First-principles data

rubidium lithium zinc telluride (RbLiZnTe₂) [I4̄m2]; HSE (remark: doubtful); hole eff. mass (directional harmonic avg.): 0.766 m_0
molybdenum monoarsenide [P6₃/mmc]; GGA-PBEsol; V/N: 15.8 Å³ per atom
dinickel germanide [P6̄2m]; DFT-LDA; V/N: 11.2 Å³ per atom
rubidium potassium magnesium phosphide (Rb₂K₂MgP₂) [R3̄m], on the lattice of Rb2K2CdP2; r²SCAN; bulk modulus B0: 17 GPa
intermetallic Pt₅Al [Cmmm]; r²SCAN; formation energy: -0.49 eV per atom
Mg₃STe₂ [P3m1]; GGA-PBEsol; me*: 0.24 m_0
Cs3O4F [I4/mmm], at 4 GPa; r²SCAN; average DOS within approximately ±0.2 eV of the Fermi level: 1.223 states/eV per atom
barium iridium oxide (BaIrO₂) [Cmcm], +1% biaxial strain in the (010) plane; r²SCAN; calculated band gap: 0.00 eV
YbI2 [Pnnm], +3.6% shear strain between [001] and [100]; r²SCANh (remark: 4f levels left out); calculated band gap: 4.71 eV
MnRhPd6 [P4/mmm]; r²SCAN (remark: doubtful); V/N: 14.8 Å³ per atom
lanthanum nickel copper germanide (La₂NiCuGe₂) [P6̄m2], +1% biaxial strain in the (0001) plane; GGA-PBEsol; lattice strain perpendicular to the (0001) planes: -1.202 %
Zr₃Ti₃C₂N₄ [Pmm2], +2.4% uniaxial strain along [010], other dimensions held; r²SCAN; average nearest-neighbor distance: 2.194 Å; d_min(N–first shell): 2.147 Å; first-shell N bond distance (max.): 2.299 Å